r2SCAN meta-GGA gives Ce3La4N8Y (space group R-3m) a La root mean square displacement (1D RMSD) at 0 K of 0.033 Å, a Ce root mean square displacement (1D RMSD) at 0 K of 0.032 Å, an Y root mean square displacement (1D RMSD) at 0 K of 0.036 Å and a N root mean square displacement (1D RMSD) at 0 K of 0.067 Å.
r²SCAN+U gives NiO6SeZn2 (space group C2/c) a Zn root mean square displacement (1D RMSD) at 0 K of 0.041 Å, a Ni root mean square displacement (1D RMSD) at 0 K of 0.038 Å, a Se root mean square displacement (1D RMSD) at 0 K of 0.031 Å and an O root mean square displacement (1D RMSD) at 0 K of 0.053 Å.
r2SCAN meta-GGA predicts that CuSeO4·H2O (space group P-1) has a Cu root mean square displacement (1D RMSD) at 0 K of 0.045 Å, a H root mean square displacement (1D RMSD) at 0 K of 0.139 Å, a Se root mean square displacement (1D RMSD) at 0 K of 0.038 Å and an O root mean square displacement (1D RMSD) at 0 K of 0.065 Å.
r2SCAN meta-GGA gives Ge2Li4N6Sr3 (space group C2/m) a Li root mean square displacement (1D RMSD) at 0 K of 0.081 Å, a Sr root mean square displacement (1D RMSD) at 0 K of 0.044 Å, a Ge root mean square displacement (1D RMSD) at 0 K of 0.035 Å and a N root mean square displacement (1D RMSD) at 0 K of 0.059 Å.
r2SCAN meta-GGA gives F2La2O7Ta2 (space group C2/m) a La root mean square displacement (1D RMSD) at 0 K of 0.032 Å, a Ta root mean square displacement (1D RMSD) at 0 K of 0.027 Å, an O root mean square displacement (1D RMSD) at 0 K of 0.058 Å and a F root mean square displacement (1D RMSD) at 0 K of 0.063 Å.
r2SCAN meta-GGA gives O12PtY6 (space group R-3) an Y root mean square displacement (1D RMSD) at 0 K of 0.035 Å, a Pt root mean square displacement (1D RMSD) at 0 K of 0.025 Å and an O root mean square displacement (1D RMSD) at 0 K of 0.056 Å.
r2SCAN meta-GGA predicts that BiK3O3 (space group I-43m) has a K root mean square displacement (1D RMSD) at 0 K of 0.061 Å, a Bi root mean square displacement (1D RMSD) at 0 K of 0.038 Å and an O root mean square displacement (1D RMSD) at 0 K of 0.067 Å.
r²SCAN+U gives F6FeGa (space group R-3) a Fe root mean square displacement (1D RMSD) at 0 K of 0.039 Å, a Ga root mean square displacement (1D RMSD) at 0 K of 0.037 Å and a F root mean square displacement (1D RMSD) at 0 K of 0.062 Å.
r²SCAN+rVV10 predicts that chalcopyrite ZnGeSb2 (space group I-42d) has a Zn root mean square displacement (1D RMSD) at 0 K of 0.049 Å, a Ge root mean square displacement (1D RMSD) at 0 K of 0.043 Å and a Sb root mean square displacement (1D RMSD) at 0 K of 0.039 Å.
r²SCAN+rVV10 predicts that ordered Sr0.625Ca0.375Te (space group R-3m) has a Sr root mean square displacement (1D RMSD) at 0 K of 0.045 Å, a Ca root mean square displacement (1D RMSD) at 0 K of 0.056 Å and a Te root mean square displacement (1D RMSD) at 0 K of 0.041 Å.
r²SCAN+rVV10 gives γ-palladous chloride a Pd root mean square displacement (1D RMSD) at 0 K of 0.041 Å and a Cl root mean square displacement (1D RMSD) at 0 K of 0.057 Å.
r2SCAN meta-GGA predicts that YScTeO6 (space group P-31c) has an Y root mean square displacement (1D RMSD) at 0 K of 0.036 Å, a Sc root mean square displacement (1D RMSD) at 0 K of 0.041 Å, a Te root mean square displacement (1D RMSD) at 0 K of 0.028 Å and an O root mean square displacement (1D RMSD) at 0 K of 0.055 Å.
r²SCAN+U predicts that CaFeO7P2 (space group P-1) has a Ca root mean square displacement (1D RMSD) at 0 K of 0.055 Å, a Fe root mean square displacement (1D RMSD) at 0 K of 0.044 Å, a P root mean square displacement (1D RMSD) at 0 K of 0.041 Å and an O root mean square displacement (1D RMSD) at 0 K of 0.058 Å.
r2SCAN meta-GGA predicts that hexagonal perovskite Ba3MgO9Ru2 has a Ba root mean square displacement (1D RMSD) at 0 K of 0.036 Å, a Mg root mean square displacement (1D RMSD) at 0 K of 0.049 Å, a Ru root mean square displacement (1D RMSD) at 0 K of 0.030 Å and an O root mean square displacement (1D RMSD) at 0 K of 0.058 Å.
r²SCAN+rVV10 gives defect chalcopyrite mercury selenogallate a Hg root mean square displacement (1D RMSD) at 0 K of 0.043 Å, a Ga root mean square displacement (1D RMSD) at 0 K of 0.045 Å and a Se root mean square displacement (1D RMSD) at 0 K of 0.044 Å.
r2SCAN meta-GGA predicts that CaMn2NP (space group Cmcm) has a Ca root mean square displacement (1D RMSD) at 0 K of 0.048 Å, a Mn root mean square displacement (1D RMSD) at 0 K of 0.041 Å, a P root mean square displacement (1D RMSD) at 0 K of 0.047 Å and a N root mean square displacement (1D RMSD) at 0 K of 0.058 Å.
r2SCAN meta-GGA predicts that 3C-carborundum (space group F-43m) has a Si root mean square displacement (1D RMSD) at 0 K of 0.039 Å and a C root mean square displacement (1D RMSD) at 0 K of 0.047 Å.
r2SCAN meta-GGA gives HfPt4Sb4Ti2 (space group I-42m) a Hf root mean square displacement (1D RMSD) at 0 K of 0.028 Å, a Ti root mean square displacement (1D RMSD) at 0 K of 0.041 Å, a Pt root mean square displacement (1D RMSD) at 0 K of 0.030 Å and a Sb root mean square displacement (1D RMSD) at 0 K of 0.033 Å.
r2SCAN meta-GGA predicts that Fe6Si2B (space group P-62m) has a Fe root mean square displacement (1D RMSD) at 0 K of 0.040 Å, a Si root mean square displacement (1D RMSD) at 0 K of 0.046 Å and a B root mean square displacement (1D RMSD) at 0 K of 0.061 Å.
r2SCAN meta-GGA gives ordered Mg0.75Cd0.25O (space group Cmmm) a Mg root mean square displacement (1D RMSD) at 0 K of 0.050 Å, a Cd root mean square displacement (1D RMSD) at 0 K of 0.033 Å and an O root mean square displacement (1D RMSD) at 0 K of 0.054 Å.
r²SCAN+rVV10 predicts that HfPbS3 (space group Pnma) has a Pb root mean square displacement (1D RMSD) at 0 K of 0.042 Å, a Hf root mean square displacement (1D RMSD) at 0 K of 0.035 Å and a S root mean square displacement (1D RMSD) at 0 K of 0.051 Å.
r2SCAN meta-GGA predicts that Bi2IrO6 (space group Pc) has a Bi root mean square displacement (1D RMSD) at 0 K of 0.032 Å, an Ir root mean square displacement (1D RMSD) at 0 K of 0.026 Å and an O root mean square displacement (1D RMSD) at 0 K of 0.059 Å.
r2SCAN meta-GGA gives Cu2Rb2S4Ti (space group P42/mcm) a Rb root mean square displacement (1D RMSD) at 0 K of 0.053 Å, a Cu root mean square displacement (1D RMSD) at 0 K of 0.052 Å, a Ti root mean square displacement (1D RMSD) at 0 K of 0.042 Å and a S root mean square displacement (1D RMSD) at 0 K of 0.054 Å.
r2SCAN meta-GGA predicts that Lu15ScO24 (space group C2) has a Lu root mean square displacement (1D RMSD) at 0 K of 0.028 Å, a Sc root mean square displacement (1D RMSD) at 0 K of 0.039 Å and an O root mean square displacement (1D RMSD) at 0 K of 0.053 Å.